Calculated properties

Cs2KNaOAt2 (space group Immm) by PBEsol => calculated bandgap energy 1.27 eV